DFT results

* barium borophosphate (space group P3121, #152), F_O (next to 1 B and 1 P), 1/15 substitution: mBJ net μ_spin per cell 1 Bohr magnetons, highest spin moment of any atom 0.388 Bohr magnetons
* Cs2MoCl4I2 (space group I4/mmm, #139), V_Cl^{0}, cell size N_atoms = 36: BEEF-vdW net μ_spin per cell 8.998 Bohr magnetons, highest spin moment of any atom 2.064 Bohr magnetons
* MgZn7S4Se4 (space group P3m1, #156), I_Se (site 3 of 4), dopant: I, 25%: optB86b-vdW+U (remark: doubtful: the moment doesn't fit the electron count, so bands are partly filled on this k-mesh) net μ_spin per cell 0.755 Bohr magnetons, highest spin moment of any atom 0.195 Bohr magnetons
* Mn2AgSnSe4 (space group I-42m, #121), Pb_Sn, 1/4 substitution: HSE06 net μ_spin per cell 0.000 Bohr magnetons, highest spin moment of any atom 4.334 Bohr magnetons
* calcium nitride chloride (space group P63/mmc, #194), V_Cl^{0}, cell size N_atoms = 32: r²SCAN+D4 net μ_spin per cell 1 Bohr magnetons, highest spin moment of any atom 0.017 Bohr magnetons
* Mg3Nb6O11 (space group P-3m1, #164), Zr_Nb, 1/12 substitution: HSE06 (remark: doubtful) net μ_spin per cell 0.500 Bohr magnetons, highest spin moment of any atom 0.088 Bohr magnetons
* trigonal selenium (space group P3121, #152), Mo_Se, dopant: Mo, 3.7%: HSE06 (remark: doubtful) net μ_spin per cell 2 Bohr magnetons, highest spin moment of any atom 1.570 Bohr magnetons
* Sc3In2Al3N8 (space group R3m), Zr substituting for Sc (site 3 of 3), 16.7% Zr: EV93 (remark: doubtful) net μ_spin per cell 0.261 Bohr magnetons, highest spin moment of any atom 0.109 Bohr magnetons
* tavorite LiNiSO4F, O_i^{0}, cell size N_atoms = 32: r2SCAN net μ_spin per cell 0.000 Bohr magnetons, highest spin moment of any atom 1.734 Bohr magnetons
* Hg3AsS4Br (space group P63mc, #186), Tl_Hg, 1/12 substitution: HSE06 (remark: doubtful) net μ_spin per cell 0.000 Bohr magnetons, highest spin moment of any atom 0.000 Bohr magnetons
* K3WO3F3 (space group R3, #146), Ba_K (site 2 of 3), 1/12 substitution: PBEsol net μ_spin per cell 1 Bohr magnetons, highest spin moment of any atom 0.121 Bohr magnetons
* GaAl5N5P (space group R3), C substituting for N (site 2 of 3), 1 in 10: mBJ net μ_spin per cell 1 Bohr magnetons, highest spin moment of any atom 0.266 Bohr magnetons
* Bi2Si3O9 (space group P63/m), Re substituting for Si, 1 in 6: LDA net μ_spin per cell 1 Bohr magnetons, highest spin moment of any atom 0.671 Bohr magnetons
* ilmenite-type zinc metasilicate (space group R-3, #148), Fe_Si, 1/8 substitution: PBEsol net μ_spin per cell 2 Bohr magnetons, highest spin moment of any atom 1.592 Bohr magnetons
* LaBiO4 (space group P21/c, #14), Hf_Bi, 1/4 substitution: PBEsol (remark: doubtful: the moment doesn't fit the electron count, so bands are partly filled on this k-mesh) net μ_spin per cell 0.817 Bohr magnetons, highest spin moment of any atom 0.100 Bohr magnetons
* WMo2VTe8 (space group Pmm2, #25), Cl_Te (site 3 of 4), 1/16 substitution: HSE06 net μ_spin per cell 1 Bohr magnetons, highest spin moment of any atom 1.840 Bohr magnetons
* cesium auride oxide (space group P63/mmc, #194), N_O, 1/6 substitution: r2SCAN net μ_spin per cell 0.998 Bohr magnetons, highest spin moment of any atom 0.648 Bohr magnetons
* RbInW2O8 (space group P-3m1, #164), P_O (1-fold site), dopant: P, 12.5%: LDA net μ_spin per cell 1 Bohr magnetons, highest spin moment of any atom 0.268 Bohr magnetons
* silver(I) carbonate (space group P-6, #174), In_C (site 3 of 3), 1/6 substitution: EV93 net μ_spin per cell 1.001 Bohr magnetons, highest spin moment of any atom 0.066 Bohr magnetons
* Hf4ZrS2Se8 (space group P3m1, #156), Ta_Hf (site 4 of 4), 1/12 substitution: r²SCAN+D3(BJ) (remark: doubtful: the moment doesn't fit the electron count, so bands are partly filled on this k-mesh) net μ_spin per cell 0.615 Bohr magnetons, highest spin moment of any atom 0.264 Bohr magnetons
* TiC2O6 (space group P21/c), B substituting for C, 25% B: EV93 net μ_spin per cell 1 Bohr magnetons, highest spin moment of any atom 0.371 Bohr magnetons
* sodium yttrium oxide (space group C2/c, #15), V_Y^{0} (site 1 of 2), cell size N_atoms = 32: PBEsol net μ_spin per cell 3 Bohr magnetons, highest spin moment of any atom 0.413 Bohr magnetons
* Hf2ZrSiC4 (space group P3m1, #156), In_Si, 1/4 substitution: PBEsol (remark: doubtful) net μ_spin per cell 0.268 Bohr magnetons, highest spin moment of any atom 0.039 Bohr magnetons
* ordered Mg0.875Zn0.125O (space group Pmmm, #47), P_O (site 1 of 4), 1/16 substitution: PBEsol (remark: doubtful) net μ_spin per cell 0.500 Bohr magnetons, highest spin moment of any atom 0.143 Bohr magnetons